r²SCAN gives MgAg3Au2 in R32 a bulk modulus B of 109 GPa.
r²SCAN gives KCeSe4 in P4/nbm a ρ of 4.79 g/cc, an E_hull (compound itself excluded from the hull) of 24 meV per atom and an E_coh of 3.86 eV atom⁻¹.
r²SCAN+U gives KNiCoF6 in P4mm a maximum atomic magnetic moment μ_max of 3.03 μ_B, a Js of 0.00 T and an energetic preference for ferromagnetism over the lowest-lying alternative ordering of -121 meV per magnetic atom.
r²SCAN predicts that NaMgZr2F11 in Cm has a formation energy from the elements of -3.89 eV atom⁻¹.